Simulation summary

At the DFT-r2SCAN level, trigonal Ga2Ir3Zn (space group P-3m1) shows a bulk modulus of 246 GPa.
At the DFT-r2SCAN level, tetragonal FeRh (iron rhodium) (space group P4/nmm) shows a bulk modulus of 205 GPa.